r²SCAN ΔSCF predicts that an O atom (neighbours Ga at 1.83 Å (which has 4 O), Ga at 1.93 Å (5 O), Ga at 1.97 Å (4 O); 3.03 Å from the defect) at an O vacancy (charge 0; the missing O was bonded to 3 Ga; nearest metals Ga at 1.4 Å, Ga at 1.7 Å, Ga at 2.3 Å, Ga at 3.3 Å and Ga at 3.4 Å) in non-crystalline Ga2O3 (remark: not checked against measurements; a learned potential made the glass; includes a lasting rearrangement of the glass) has an EB(O 1s) − ⟨EB(O 1s, defect-free film)⟩ of -0.54 eV. RPBE on rescaled r²SCAN geometries predicts that a freestanding 1.02-nm-diameter nanowire oriented along the [100] direction of TiSi (space group #62) (36 atoms/cell, cell formula Ti18Si18) (remark: functionals differ widely on its moments) has a Fermi-level DOS per atom of 0.584 states/(eV atom). HSE06 on r²SCAN geometries gives zinc on the gallium sublattice at the Ga-core Lomer dislocation in GaAs (space group #216) (Burgers vector 1/2⟨110⟩, line along ⟨110⟩, glide plane (001), core structure: 5/7 ring, one defect per 16.0 Å of line) (remark: the same calculation in r2SCAN missed its lab check in Si; may be much too strong, as the cell's other dislocations add to the shear; includes the potential of a charged line, which depends on the cell; the crystal between the cell's cores is strongly sheared) an Eb to the dislocation (Eb > 0 attractive), EF − E_VBM = 0.28 eV of 0.38 eV and an Eb to the dislocation (Eb > 0 attractive), EF − E_VBM = 0.69 eV of 0.08 eV. r²SCAN on HSE06 geometries predicts that the V_B–N_B pair in h-BN (at the measured lattice, charge -2, spin 1/2, about C1 symmetry, nucleus: N with 1 N at 1.29 Å and 1 B at 1.43 Å, 1.29 Å from the atom with the most spin) (remark: in a test radical the isotropic part was over 25% off the all-electron value) has an a_iso(¹⁴N) of 12.9 MHz and a nitrogen-14 anisotropic hyperfine parameter (A∥ − a)/2 of 14.3 MHz. RPBE//r²SCAN+rVV10 gives the reaction O-AlMe(OiPr)* + N2O → O-Al(OMe)(OiPr)* + N2 (oxidant's insertion; following O-H* + AlMe2(OiPr) → O-AlMe(OiPr)* + CH4; the grafted Al is bonded to one O and one OH of the surface) on hydroxylated α-Al2O3(0001) slab carrying 15.3 bridging OH groups per square nanometre (A_cell = 1.37 nm²) (remark: not checked against measurements) an E(pre-reaction complex) − E(surface) − E(gas-phase reactant) of 0.10 eV, a reaction energy from separated reactants to separated products of -2.78 eV, a net energy change for adsorption plus surface reaction, starting from separated reactants and excluding product desorption of -2.67 eV and a volatile by-product desorption energy of -0.11 eV. LAK on r²SCAN geometries predicts that an O atom (bonded to 1 In and 3 Zn at 2.00 to 2.24 Å) in amorphous In-Zn oxide (In:Zn = 1:5) (defect-free, quenched sample 5) (remark: such values missed their lab check; a learned potential made the glass) has a ¹⁷O quadrupolar coupling constant C_Q of -3.74 MHz. harmonic transition-state theory on optB88-vdW//rev-vdW-DF2 predicts that the reaction AlH3(N(CH3)3)* → AlH3* + N(CH3)3* on Al/Sc-terminated Al3Sc(111) precovered with 2.5 acac per nm² (2.03 nm² cell, acac: acetylacetonate) (remark: the same calculation in rev-vdW-DF2 missed its lab check on clean surfaces' barriers; the barrier may be too high, as the path starts above the reactants' lowest state; may be too fast, as any rise to the separated fragments isn't counted) has a log10 of the reactive sticking coefficient at 300 °C, neglecting site blocking by the layer of -8.3. RPBE//rev-vdW-DF2 gives the reaction Rh(MeCp)* + H* → Rh* + MeCpH* on Rh(100) (MeCpH: 1-methylcyclopentadiene) (remark: a ligand is bound by another atom than usual; an adsorbate's ring lies on the surface, and has nearly left its metal; the saddle is only one stage's, and another may be higher; the barrier may be far too high, as the path may not begin at the reactant's lowest pose; DFT didn't follow the whole path) an activation energy Ea (reference: reactants adsorbed separately) of 1.29 eV. rev-vdW-DF2 gives O2/Ru(10-15) with 1.8 preadsorbed C6H5C2H5 per nm² (1.69 nm² cell, PhEt: ethylbenzene) (remark: an adsorbed state may be short-lived; only a state on top of the layer, and a chemisorbed one may have been missed; it may split as it lands) an adsorbate O–O bond length of 1.25 Å. LAK on r²SCAN geometries gives an O atom (bonded to 2 Ga and 1 Zn; 2.48 Å from the defect) at interstitial H (charge -1; as H on metal; nearest metals Ga at 1.7 Å, In at 2.2 Å, Ga at 2.8 Å, Zn at 2.9 Å and In at 3.0 Å) in amorphous InGaZnO_x (In/Ga/Zn molar ratio 2/3/1) (remark: such values missed their lab check; a learned potential made the glass; usually not the lowest form at this charge; includes a lasting rearrangement of the glass) a ¹⁷O quadrupolar coupling constant C_Q of 4.61 MHz. HSE06-D3(BJ)//r²SCAN+rVV10 predicts that the reaction SnI4* → Sn vacancy + SnI4(g) at a top Sn atom (originally bonded to 6 F) on SnF4(001) surface (1.65 nm² slab cell) (remark: not checked against measurements; a state may be metastable) has an E_des of the etch product of 1.87 eV. r²SCAN on r²SCAN+rVV10 geometries predicts that a surface O atom (bonded to 2 Zn, and to Si of the adsorbate; level with the adsorbate-free surface's top heavy atom) beside reacted Si2H6 (split into H4Si2 (on O and Zn) and 2 × H (on Zn)) on pristine wurtzite ZnO(10-10) (adsorbed at an areal density of 0.75/nm²) (remark: other products may be lower) has an O Bader charge (ground state) of -1.49 e and a Bader charge of O with the core hole (hole charge included) of -0.91 e. optB88-vdW//rev-vdW-DF2 gives Al(CH3)2Cl2(ads) → Al(CH3)Cl2(ads) + CH3(ads) on η2-phase CuAl(001), Al/Cu-terminated, Miller indices referred to axes b < c < a (remark: this method puts whole depositions too far uphill) a ΔEr (each adsorbed species calculated separately) of -0.50 eV. rev-vdW-DF2 gives the reaction Ir(MeCp)(cod)* → Ir(cyclo[CCH2CH2CHCHCH2CH2CH])(MeCp)* + H* on Ir(111) precovered with 3.7 N per nm² (1.61 nm² cell, cod: 1,5-cyclooctadiene) (remark: this method missed its lab check on clean surfaces' barriers) a forward activation barrier from the adsorbed reactant of 0.67 eV. a collision-limit estimate on PBE0-D3(BJ) predicts that the gas-phase reaction WCl5(NMe2) → WCl5 + NMe2 (remark: not checked against measurements; spin-orbit coupling is treated only roughly) has a log10 of an upper bound on the high-pressure rate constant in s⁻¹ at 200 °C of -2.1 and a log10 of an upper bound on the high-pressure rate constant in s⁻¹ at 300 °C of 1.6. PBEsol on rescaled r²SCAN geometries predicts that an extra S atom in amorphous MoN (mean over cells, without zero-point energy) (remark: not checked against measurements; a most stable site has a host atom moved to another place, and a lower one may have been missed; a cell of the glass isn't fully settled; a learned potential made the glass) has a ΔE_sol per atom from triplet S2(g) at the lowest-energy site of -1.70 eV.